1. MoSi₂ (molybdenum silicide) (P6₂22, hexagonal): r2SCANh calculated least direct gap 0.61 eV, density 6.37 g/cm³, energy above competing phases 26 meV/atom [experiment: MoSi2 (C11b, I4/mmm): density 6.3 g/cm³]
2. Ga₃WMo₃Se₁₁ (gallium tungsten molybdenum selenide) (P321, trigonal): r2SCAN+rVV10 calculated least direct gap 1.46 eV
3. Li5Al3B2Te10 (I-42d): B3LYP calculated least direct gap 3.32 eV, calculated band gap with spin-orbit coupling 2.98 eV, density 4.12 g/cm³, energy above competing phases 91 meV/atom
4. CaV₃O₈ (calcium vanadium oxide) (P2₁/m, monoclinic): r2SCAN+U calculated least direct gap 0.30 eV
5. ZnTlCsSiTe₄ (Fdd2, orthorhombic): HSE06 calculated least direct gap 2.43 eV, calculated band gap with spin-orbit coupling 1.83 eV, density 4.91 g/cm³, energy above competing phases 30 meV/atom
6. CaHfS₃ (calcium hafnium sulfide) (Pnma, orthorhombic): HSE06 calculated least direct gap 2.32 eV
7. BeCP₂ (I-42d, tetragonal): HSE06 calculated least direct gap 2.20 eV, density 2.87 g/cm³, energy above competing phases 317 meV/atom
8. ZnTa2O6 (Pbcn): HSE06 calculated least direct gap 4.78 eV, density 8.50 g/cm³, energy above competing phases -5 meV/atom [experiment: band gap 4.36 eV]
9. Tc₃GaAl₂Si₃ (technetium gallium aluminum silicide) (Pmmn, orthorhombic): HSEsol calculated least direct gap 1.49 eV, calculated band gap with spin-orbit coupling 1.30 eV, density 7.08 g/cm³, energy above competing phases -5 meV/atom
10. BaNiO₃ (barium nickel oxide) (Pnma, orthorhombic): HSE06 calculated least direct gap 3.41 eV, density 6.10 g/cm³, energy above competing phases -12 meV/atom
11. CdCs₂GeSe₄ (Pca2₁, orthorhombic): HSE06 calculated least direct gap 2.46 eV
12. Al₂BeSiN₄ (I-4, tetragonal): HSE06 calculated least direct gap 4.68 eV
13. Cs₃Rb₅S₄H₄I₄ (R3m, rhombohedral): HSE06 calculated least direct gap 4.57 eV, calculated band gap with spin-orbit coupling 4.42 eV
14. Pb2ZrGeO6 (R3m): HSE06 calculated least direct gap 3.88 eV
15. HfVO3 (R3c): HSE06 calculated least direct gap 3.51 eV, density 7.89 g/cm³, energy above competing phases 34 meV/atom
16. SnCd₂GeP₄ (I-4, tetragonal): r2SCANh calculated least direct gap 1.53 eV, calculated band gap with spin-orbit coupling 1.53 eV, density 4.71 g/cm³, energy above competing phases 4 meV/atom